Computed values

1. cubic YPt5 [F-43m, cubic]: DFT (r2SCAN) calculated energy gap 0.00 eV
2. K2Cd2OSe2 [C2/m], +3% biaxial strain in the (010) plane: hybrid DFT (HSE06) minimum optical phonon frequency ω_min at the Γ point (imaginary modes negative) 57.97 cm⁻¹
3. rhombohedral CdZn4Se4Te [R3m, rhombohedral], +1.6% biaxial strain in the (11-20) plane, other dimensions held: DFT (PBEsol) strain energy E_s 5.074 meV per atom, mean biaxial stress (tension positive) 2.012 GPa
4. GeSe2 [P63mc], -4.5% biaxial strain in the (0001) plane: rVV10 minimum optical phonon frequency ω_min at the Γ point (imaginary modes negative) 21.62 cm⁻¹
5. LiZnAsO4 [I-4]: DFT (r2SCAN) V/N 12.8 Å³/atom
6. tetragonal HfRu2Ti [P4/mmm, tetragonal]: DFT (r2SCAN) V/N 15.7 Å³/atom
7. monoclinic BaPtAs2O8 [C2/m, monoclinic]: SevenNet-l3i5+D3(BJ) (machine-learned potential) enthalpy of formation -1.42 eV/atom
8. CaIr2SiP [I4mm], on the lattice of CaCo2SiP: DFT (r2SCAN) density of electronic states g(E) within roughly 0.2 eV on either side of the Fermi level 0.303 states/eV per atom, direction-averaged ω_p 4.633 eV, ab-plane unscreened plasma frequency 4.129 eV, c-axis Drude plasma frequency 5.504 eV, ρ_0λ averaged over transport directions 15.23 10⁻¹⁶ Ω m², resistivity–mean free path product in the basal plane 18.09 10⁻¹⁶ Ω m²
9. Ni3N [P6322], +2.4% biaxial strain in the (10-10) plane, other dimensions held: PET-OMAD-S (machine-learned potential) minimum optical phonon frequency ω_min at the Γ point (imaginary modes negative) 139.8 cm⁻¹
10. orthorhombic Y2Ti3MnAl4C2 [Fmmm, orthorhombic]: DFT (PBEsol) (remark: not the ground state) bulk modulus B_0 113 GPa
11. monoclinic Al3P2Sb [Cm, monoclinic], on the lattice of Ga3P2Sb: DFT (PBEsol) (remark: without LO-TO splitting) ω_max(Γ) 435 cm⁻¹
12. Al3As2Sb [I-4m2], at 2 GPa: DFT (r2SCAN) cell parameter a 4.097 angstrom, lattice parameter c 17.36 angstrom, crystallographic density D_x 4.018 g/cm^3, mean nearest-neighbour (NN) spacing 2.486 angstrom, distance from arsenic to the closest atom in its first coordination shell 2.461 angstrom, maximum distance from As to its first-shell neighbors 2.464 angstrom
13. ZnInAl3 [Cm]: DFT (PBEsol) minimum optical phonon frequency ω_min at the Γ point (imaginary modes negative) 69.42 cm⁻¹
14. tetragonal CsKRb2Li4Te4 [I4mm, tetragonal]: r2SCAN+D4 enthalpy of formation -1.24 eV/atom
15. trigonal MgZn2P2 [P-3m1, trigonal]: DFT (r2SCAN) enthalpy of formation -0.48 eV/atom
16. hexagonal Ni3InSn2 [P6/mmm, hexagonal], -1.5% biaxial strain in the (0001) plane: vdW-DF-cx V/N 16.9 Å³/atom